At the LDA level, a (10-10) thin film of Mg<sub>6</sub>MnGa<sub>2</sub> (film thickness ~14 Å, plane indexed on the ordered lattice) (remark: not the ground state) shows a WF of 4.0 eV.

At the HSE level, the (101) face of PtSi (I4/mcm, No. 140) (8.0 Å slab) shows a WF of 4.7 eV. In the lab, PtSi (Pnma) shows a work function of 5.4 eV (300 K).

At the HSE level, the (001) face of Mg<sub>3</sub>MoN<sub>3</sub> (Cmcm, No. 63) (11.1 Å slab) shows a WF of 3.2 eV.

At the HSEsol level, the (110) face of MnCoPtGa (F-43m, No. 216) (4.2 Å slab) shows a WF of 4.5 eV.

At the HSE06+D3(BJ) level, a two-dimensional structure of h-W<sub>2</sub>N<sub>3</sub> (layer count 2) shows a WF of 7.5 eV.

At the r2SCAN+D3(BJ) level, a two-dimensional structure of PdNb<sub>2</sub>Te<sub>6</sub> (C2/m, No. 12) (layer count 2) shows a WF of 4.8 eV.

According to HSE, the (10-10) face of Mg<sub>3</sub>TiRh<sub>4</sub> (R-3m, No. 166) (6.3 Å slab) has a WF of 4.1 eV.

At the r2SCAN+SOC level, the (001) face of HfAuIn (Cmcm, No. 63) (5.1 Å slab) shows a WF of 4.0 eV.

At the HISS level, the (010) face of VNbO<sub>4</sub> (Cmm2, No. 35) (10.0 Å slab) shows a WF of 6.7 eV.

At the BEEF-vdW level, a (010) thin film of TiPd (film thickness ~11 Å, plane indexed on the ordered lattice, Au replacing the outermost Pd atoms) shows a WF of 4.7 eV.

According to LDA, the (001) face of rocksalt YSe (14.2 Å slab) has a WF of 3.2 eV.

According to GGA-PBEsol, the (110) face of CuGeNO (Pmc2<sub>1</sub>, No. 26) (8.4 Å slab) has a WF of 5.4 eV.

According to GGA-PBEsol, the (101) face of L10 VRh (6.5 Å slab) has a WF of 4.9 eV.

According to r²SCAN, a (110) thin film of CV<sub>2</sub> (ca. 7 Å thick) has a WF of 3.1 eV.

According to GGA-PBEsol, the (100) face of Sr<sub>2</sub>Pd<sub>4</sub>P<sub>3</sub> (I-4m2, No. 119) (8.4 Å slab) has a WF of 3.8 eV.

At the HISS level, the (110) face of FeCoNi<sub>3</sub> (I4mm, No. 107) (6.9 Å slab) (remark: doubtful: the cells may be in different spin or electronic states, so their differences needn't come from the stated change) shows a WF of 4.1 eV.

According to GGA-PBEsol, a (001) film of La2Rh2Zn (about 12 Å thick (on the ordered crystal's own axes), with Co for the outermost Rh) has a WF of 3.4 eV.

At the GGA-PBEsol level, the (11-20) face of BaPt<sub>3</sub> (R-3m, No. 166) (9.1 Å slab) shows a WF of 4.0 eV.

At the r²SCAN level, a (10-10) thin film of CoPd (slab thickness ca. 9 Å, Miller indices {211} in the underlying cubic lattice, Cu substitution at the outermost Pd positions) shows a WF of 4.6 eV.

At the GGA-PBEsol level, the (110) face of Hf<sub>2</sub>VC<sub>3</sub> (I4/mmm, No. 139) (9.0 Å slab) shows a WF of 3.9 eV.

According to r²SCAN, the (100) face of Co<sub>4</sub>Zn (I4/m, No. 87) (8.3 Å slab) has a WF of 4.1 eV.

At the GAM level, a two-dimensional structure of MnPSe<sub>4</sub> (C2/m, No. 12) (layer count 2) shows a WF of 5.0 eV.

According to BEEF-vdW, the (100) face of ThCuPO (P4/nmm, No. 129) (5.8 Å slab) has a WF of 3.7 eV.

According to rev-vdW-DF2, the (11-20) surface of LaAg2Zn (R-3m) (9.1 Å film) has a WF of 3.8 eV.